First-principles data

[PBEsol] Co7Ir (P4/mmm): magnetization M = 1.59 μB per atom
[PET-MAD-S 1.6 (machine-learned potential)] Ti3Nb2Ru3 (#65), +4.5% shear, axes [010] and [100]: strain energy = 6.317 meV atom⁻¹, shear stress component = 2.869 GPa
[HSE06] Sc3P2Bi (#194), -1.5% strain applied along the [0001] axis: calculated band gap = 0.00 eV
[N12] C2N2S2Se (#62), at 0.5 GPa: calculated lowest direct bandgap = 2.274 eV
[r2SCAN] FeNi5 (#65), +4.5% strain applied along the [001] axis: near-Fermi-level density of states (DOS, window half-width ≈ 0.2 eV) = 0.713 states/eV per atom, spin polarisation in the vicinity of the Fermi level = -59.47 %, largest on-site spin moment = 3.107 μB
[rSCAN] NbCo2Al (#123): heat of formation = -0.28 eV per atom
[PBEsol] CaF2-type NiSi2: calculated band gap = 0.00 eV
[rSCAN] AlPGeS (#156): hole effective mass (harmonic mean over directions) = 0.503 m0
[PBEsol] Si5Se7 (#12) (remark: doubtful: the average over energy may be far from the value at the Fermi level itself, and can even change the other way): near-Fermi-level density of states (DOS, window half-width ≈ 0.4 eV) = 0.302 states/eV per atom
[PBEsol+D3] ordered Sn0.5Ge0.5S2, isolated sheet: E_vac − E_CBM = 5.44 eV
[rVV10] Sc2Se2Te (R3m): elastic stiffness constant C13 = 15.17 GPa, elastic stiffness constant C33 = 49.91 GPa, elastic stiffness constant C44 = 12.05 GPa, VRH Poisson's ratio = 0.258
[HSE06] Ru2Ni3Al3Si2 (#38), +2% (001) biaxial strain: calculated band gap = 0.00 eV